First-principles data

## Pb3ZrNb2O9 in Pm
SCAN results
N(E) within ~0.4 eV of EF: 0.298 states/eV per atom

## orthorhombic Cd6SeTe5 in Cmmm, no. 65
GGA-PBEsol results
N(E) within ~0.4 eV of EF: 0.438 states/eV per atom

## trigonal Ni3Ag2Cu3Al4 in P3m1, no. 156, lattice parameters set to Ni3Ag2Cu3In4 values
vdW-DF-C09 results
N(E) within ~0.4 eV of EF: 0.455 states/eV per atom

## monoclinic Li4NbAg3O8 in C2/m, no. 12, lattice parameters set to Li4NbCu3O8 values
GGA-PBEsol results
remark: doubtful
N(E) within ~0.4 eV of EF: 0.366 states/eV per atom

## Ni2Ge in Pnma, -1% biaxial strain in the (100) plane
GGA-PBE results
N(E) within ~0.4 eV of EF: 0.472 states/eV per atom
energy relative to the unstrained structure: 1.725 meV atom⁻¹
avg. in-plane stress (+ = tension): -2.438 GPa

## simple cubic antimony
LDA results
remark: doubtful
N(E) within ~0.4 eV of EF: 0.483 states/eV per atom
ΔE (vs. R-3m phase): 48.57 meV atom⁻¹

## RuCo3Si8 in R-3m, at 7.5 GPa
GGA-PBEsol results
N(E) within ~0.4 eV of EF: 0.340 states/eV per atom

## monoclinic HfMo2N3 in C2/m, no. 12, C2/m-type order, 33% pairs of dissimilar atoms
GGA-PBE results
N(E) within ~0.4 eV of EF: 0.369 states/eV per atom

## trigonal Ir2AgCuAl12 in P3m1, no. 156, at a pressure of 20 GPa
WC results
N(E) within ~0.4 eV of EF: 0.308 states/eV per atom

## cubic germanium disulfide in Pa-3, no. 205
PBE+D3(BJ) results
N(E) within ~0.4 eV of EF: 0.399 states/eV per atom
ΔE (vs. P42/nmc phase): 304.0 meV atom⁻¹

## orthorhombic Sn5CdO6 in Pmm2, no. 25
optB88-vdW results
N(E) within ~0.4 eV of EF: 0.128 states/eV per atom

## hexagonal Ag9InSn2 in P-6m2, no. 187, (11-20) plane strained biaxially by +1.2%
GGA-PBEsol results
N(E) within ~0.4 eV of EF: 0.313 states/eV per atom

## TiV3O8 in P2/m, -0.75% biaxial strain in the (001) plane
GGA-PBEsol results
N(E) within ~0.4 eV of EF: 0.448 states/eV per atom
electron spin polarization in an energy window around EF: 76.12 %
maximum spin magnetic moment on a single atom: 1.125 Bohr magnetons
energy relative to the unstrained structure: 1.153 meV atom⁻¹
avg. in-plane stress (+ = tension): -2.305 GPa

## monoclinic TaMo3N2 in C2/m, no. 12
r²SCAN+rVV10 results
N(E) within ~0.4 eV of EF: 0.492 states/eV per atom

## V3PdHg8 in P4/mmm, on the lattice of V3PdZn8
GGA-PBEsol results
remark: doubtful: the average over energy may be far from the value at the Fermi level itself, and can even change the other way
N(E) within ~0.4 eV of EF: 0.720 states/eV per atom

## hexagonal NbTi2MoS8 in P-6m2, no. 187, uniaxially strained by +1.6% along [11-20]
PBE+D3(BJ) results
N(E) within ~0.4 eV of EF: 0.409 states/eV per atom
energy relative to the unstrained structure: 2.064 meV atom⁻¹
stress along the uniaxial loading direction (positive for tension): 2.413 GPa

## rhombohedral Ga6As in R-3m, no. 166
GGA-PBEsol results
N(E) within ~0.4 eV of EF: 0.310 states/eV per atom

## hexagonal tungsten mononitride in P6_3mc, no. 186
revPBE results
N(E) within ~0.4 eV of EF: 0.388 states/eV per atom

## trigonal VSSe in P3m1, no. 156, lattice parameters set to MoSSe values
PBE+D3(BJ) results
N(E) within ~0.4 eV of EF: 0.486 states/eV per atom
electron spin polarization in an energy window around EF: -12.65 %
maximum spin magnetic moment on a single atom: 0.795 Bohr magnetons

## Nb3WSi2 in C2
optB88-vdW results
N(E) within ~0.4 eV of EF: 0.735 states/eV per atom

## orthorhombic PtNiSi2 in Pmc2_1, no. 26, (010) plane strained biaxially by +2.4%
GGA-PBE results
remark: doubtful: the average over energy may be far from the value at the Fermi level itself, and can even change the other way
N(E) within ~0.4 eV of EF: 0.280 states/eV per atom

## La2Ru3Fe3Si4 in P2/m
GGA-PBEsol results
N(E) within ~0.4 eV of EF: 0.853 states/eV per atom
electron spin polarization in an energy window around EF: -41.76 %
maximum spin magnetic moment on a single atom: 1.380 Bohr magnetons
G_VRH: 81.40 GPa
E_VRH: 210.2 GPa

## orthorhombic Ca4Mg7Zn in Amm2, no. 38
rSCAN results
N(E) within ~0.4 eV of EF: 0.600 states/eV per atom

## tetragonal Co2OS in P-4m2, no. 115, spin polarization neglected
GGA-PBE results
N(E) within ~0.4 eV of EF: 1.248 states/eV per atom
total energy with respect to the ferromagnetically initialised solution: 21.76 meV per Co atom

## trigonal NiCu7In4 in P-3m1, no. 164, at a pressure of 8 GPa
LDA results
N(E) within ~0.4 eV of EF: 0.251 states/eV per atom

## hexagonal Ti2V2AlN3 in P6_3mc, no. 186
LDA results
N(E) within ~0.4 eV of EF: 0.567 states/eV per atom

## orthorhombic Mg5CuO6 in Cmmm, no. 65
BLYP results
N(E) within ~0.4 eV of EF: 0.180 states/eV per atom
maximum spin magnetic moment on a single atom: 0.000 Bohr magnetons

## orthorhombic RhPtPb4 in Cmme, no. 67, uniaxially strained by -1% along [100]
GGA-PBE results
remark: doubtful
N(E) within ~0.4 eV of EF: 0.524 states/eV per atom

## orthorhombic TaNbO4 in Pmn2_1, no. 31
LDA results
N(E) within ~0.4 eV of EF: 0.415 states/eV per atom

## WTeSO9 in P3m1
LAK results
remark: doubtful
N(E) within ~0.4 eV of EF: 0.049 states/eV per atom

## WMoTe4 in P21/m, -1.2% biaxial strain in the (001) plane
optB88-vdW results
N(E) within ~0.4 eV of EF: 0.284 states/eV per atom

## HfZrTi2Cr8 in P3m1
GGA-PBE results
N(E) within ~0.4 eV of EF: 0.847 states/eV per atom